Calculated properties

Crystal & Symmetry & Functional & Remark & ΔHf [eV atom⁻¹] & lab value \\
\hline
rhombohedral Au2SnSb2 & R-3m, No. 166 & DFT (PBEsol) & - & -0.09 & - \\
trigonal InGa3Te2S2 & P3m1, No. 156 & r²SCAN+D3(BJ) & - & -0.51 & - \\
cubic AlPb3 & Pm-3m, No. 221 & PET-OMAD-S (machine-learned potential) & - & 0.17 & - \\
rhombohedral BiSbIn2O6 & R3, No. 146 & BEEF-vdW & - & -1.42 & - \\
tetragonal LaTiAu2Zn & I-4m2, No. 119 & DFT (PBEsol) & - & -0.48 & - \\
orthorhombic GaBNAs & Pmc21, No. 26 & DFT-LDA & - & -0.33 & - \\
trigonal HgZn7S7Se & P3m1, No. 156 & r2SCAN meta-GGA & - & -0.87 & - \\
rhombohedral Cs2RbGaF6 & R-3, No. 148 & DFT-LDA & doubtful: it includes the strain energy of another functional's geometry & -3.04 & - \\
hexagonal NbV2B6 & P6/mmm, No. 191 & DFT (PBEsol) & - & -0.77 & - \\
In5P2As2Sb & R3m & r2SCAN meta-GGA & - & -0.32 & - \\
rhombohedral LaGaO3 & - & MACE-MPA-0 (machine-learned potential) & - & -2.84 & - \\
monoclinic MnFeNi10 & C2/m, No. 12 & DFT (PBEsol) & - & -0.06 & - \\
trigonal VTaCSe2 & P3m1, No. 156 & rVV10 & - & -0.66 & - \\
rhombohedral InAsO2 & R-3m, No. 166 & optB86b-vdW & - & -1.20 & - \\
Mn3Ni & Pm-3m & RPA@r²SCAN & doubtful & 0.03 & - \\
orthorhombic AlZrZnSn & Pmmm, No. 47 & r2SCAN meta-GGA & - & -0.31 & - \\
tetragonal Sr2Se3 & I41md, No. 109 & HSE06 hybrid DFT & - & -1.69 & - \\
tetragonal CdSnS2 & P4/mmm, No. 123 & PET-OMAD-S (machine-learned potential) & - & -0.49 & - \\
trigonal Ga4Al4TeSe7 & P3m1, No. 156 & rVV10 & - & -0.60 & - \\
tetragonal LaV2Si2C & P4/mmm, No. 123 & rVV10 & - & -0.55 & - \\
tetragonal Rb2CsIrCl6 & I4/m, No. 87 & r2SCAN meta-GGA & - & -1.64 & - \\
monoclinic Rh3Ni2 & C2/m, No. 12 & HSE06 hybrid DFT & - & 0.12 & - \\
monoclinic Hf2N2AtBr & C2/c, No. 15 & PET-MAD-S 1.6+D3(BJ) (machine-learned potential) & - & -1.83 & - \\
orthorhombic Zn2Cd2SeTe3 & Amm2, No. 38 & r²SCAN+SOC & - & -0.59 & - \\
monoclinic CsHgBrICl & P21/m, No. 11 & r2SCAN meta-GGA & - & -1.27 & - \\
tetragonal Li2GaBTe4 & I-4, No. 82 & SCAN+rVV10 & doubtful: it includes the strain energy of another functional's geometry & -0.45 & - \\
trigonal SrTa2O6 & P-31m, No. 162 & rMS-RPBEl & - & -2.84 & - \\
hexagonal RbLiS & P-6m2, No. 187 & PET-OMat-S+D3(BJ) (machine-learned potential) & - & -1.26 & - \\
monoclinic Pd3Si & C2/m, No. 12 & DFT-LDA & doubtful: it includes the strain energy of another functional's geometry & -0.59 & Pd3Si (Pnma): formation enthalpy = -253 kJ/mol (298 K) \\
monoclinic La7YSe12 & C2, No. 5 & DFT (PBEsol) & - & -1.92 & - \\
Sc2TiRh3 & Cmmm & HSE06 hybrid DFT & - & -1.13 & - \\
tetragonal Ag2ZnPbTe4 & I-4, No. 82 & SevenNet-0 (machine-learned potential) & - & -0.22 & - \\